First-principles data

beta-MoNi4, (110) in-plane biaxial strain of -2% by r²SCAN → DOS near EF (about ±0.2 eV) 0.924 states/eV per atom, elastic strain energy 10.77 meV/atom, mean biaxial stress (tension positive) -7.723 GPa
TiMoRu2 [P4/mmm] by WC (remark: doubtful: the average over energy may be far from the value at the Fermi level itself, and can even change the other way) → DOS near EF (about ±0.2 eV) 0.749 states/eV per atom
UPd2Al3 [P6/mmm] by MS0 (remark: not the ground state) → DOS near EF (about ±0.2 eV) 0.622 states/eV per atom, spin polarisation in the vicinity of the Fermi level 43.28 %, highest spin magnetic moment among all atomic sites 2.157 Bohr magnetons; vs expt.: ordered moment 0.85 μB (hexagonal, for U)
NbRe [Cmmm] by LDA → DOS near EF (about ±0.2 eV) 0.594 states/eV per atom, mean magnitude of the group velocity on the Fermi surface 7.008 10⁵ m/s
Al5PAs4 [R-3m], +2.4% uniaxial strain along [0001] by r²SCAN → DOS near EF (about ±0.2 eV) 0.309 states/eV per atom, elastic strain energy 3.874 meV/atom, uniaxial stress σ (positive in tension) 3.142 GPa
Co5Cr [#65] by PBEsol (remark: doubtful) → DOS near EF (about ±0.2 eV) 1.341 states/eV per atom, spin polarisation in the vicinity of the Fermi level -35.82 %, highest spin magnetic moment among all atomic sites 1.499 Bohr magnetons
GeNi5 [#65] by LDA → DOS near EF (about ±0.2 eV) 1.368 states/eV per atom, highest spin magnetic moment among all atomic sites 0.000 Bohr magnetons
2H-niobium diselenide, under uniaxial strain of +2% in the [11-20] direction by vdW-DF3-opt1 → DOS near EF (about ±0.2 eV) 0.970 states/eV per atom, elastic strain energy 3.062 meV/atom, uniaxial stress σ (positive in tension) 2.298 GPa
Cd2RuZr6 [#189] by r²SCAN → DOS near EF (about ±0.2 eV) 1.096 states/eV per atom, VRH shear modulus G 33.06 GPa, polycrystalline Young's modulus (Hill) 89.22 GPa, second-order elastic constant C11 145.1 GPa, second-order elastic constant C12 80.48 GPa, second-order elastic constant C13 76.43 GPa
Al2Co3 [#166] by PBEsol → DOS near EF (about ±0.2 eV) 1.101 states/eV per atom, spin polarisation in the vicinity of the Fermi level -67.75 %, highest spin magnetic moment among all atomic sites 0.891 Bohr magnetons
α-molybdenum diboride [#191], +1% [1-100] uniaxial strain, lateral dimensions fixed by PBEsol → DOS near EF (about ±0.2 eV) 0.490 states/eV per atom, mean magnitude of the group velocity on the Fermi surface 6.484 10⁵ m/s, elastic strain energy 1.558 meV/atom, uniaxial stress σ (positive in tension) 5.966 GPa
MgTi3Ru4 [R-3m], +2% biaxial strain in the (0001) plane by WC → DOS near EF (about ±0.2 eV) 0.639 states/eV per atom